{"compound": "tetragonal Pt6AuIn", "space_group": "P4/mmm, #123", "method": "WC", "density of states within about 0.4 eV of the Fermi energy [states/eV per atom]": 0.872}
{"compound": "FeSi2", "space_group": "P4/mmm", "system": "Co substituting for Fe, 12.5% Co", "method": "PBEsol", "density of states within about 0.4 eV of the Fermi energy [states/eV per atom]": 0.432, "spin polarisation near the Fermi level [%]": 5.59, "maximum site-projected spin moment [μB]": 0.226}
{"compound": "tetragonal NbMoO4", "space_group": "I-4m2, #119", "method": "WC", "density of states within about 0.4 eV of the Fermi energy [states/eV per atom]": 0.275}
{"compound": "monoclinic Pd2Cu2Ag3", "space_group": "Cm, #8", "method": "r²SCAN", "density of states within about 0.4 eV of the Fermi energy [states/eV per atom]": 0.277, "mixing energy relative to Pd2Ag5 and Pd2Cu5 in the C2/m structure [meV atom⁻¹]": 62.43}
{"compound": "monoclinic Sn4S5Te3", "space_group": "Pm, #6", "method": "r²SCAN", "density of states within about 0.4 eV of the Fermi energy [states/eV per atom]": 0.130}
{"compound": "LaCr4Al8", "space_group": "C2/m", "system": "Cd substituting for Al (14-fold site), 1 in 16", "method": "PBEsol", "density of states within about 0.4 eV of the Fermi energy [states/eV per atom]": 0.800, "spin polarisation near the Fermi level [%]": -4.71, "net spin magnetisation per cell [μB]": 5.816, "maximum site-projected spin moment [μB]": 0.819}
{"compound": "YPdAl5", "space_group": "P4/mmm", "system": "neutral N interstitial, 28-atom cell", "method": "HSE06", "density of states within about 0.4 eV of the Fermi energy [states/eV per atom]": 0.237}
{"compound": "tetragonal Ca2RhIr3Sn4", "space_group": "P-4m2, #115", "system": "neutral missing Ir atom (v_Ir) (4-fold site), 30-atom supercell", "method": "AM05", "density of states within about 0.4 eV of the Fermi energy [states/eV per atom]": 0.519}